First-principles data

Tl2As2SnS6 (space group P-3) (-1.2% biaxial strain in the (0001) plane) was studied in GLLB-SC, where its mean electron mass equals 0.42 electron masses.
ordered MgS<sub>0.5</sub>Se<sub>0.5</sub> (space group P-4m2) was studied in DFT-PBEsol, where its lowest optical phonon at the zone centre (negative if imaginary) equals 96.79 cm⁻¹, its mean electronic relative permittivity equals 4.463, its long-wavelength refractive index (mean over directions) equals 2.113 and its birefringence (extraordinary less ordinary index) equals 0.002.
K2LiSbCl6 (space group Fm-3m) was studied in DFT-r2SCAN, where its volume equals 27.2 Å³ per atom.
Within SevenNet-l3i5 (machine-learned potential), KBe<sub>2</sub>BO<sub>3</sub>Cl<sub>2</sub> (space group R32) is found to have an elastic constant C44 of 15.25 GPa, a Poisson's ratio (Hill average) of 0.239, a longitudinal speed of sound in a polycrystal of 6.553 km/s, a transverse speed of sound in a polycrystal of 3.836 km/s and an elastic Debye temperature of 493.6 K.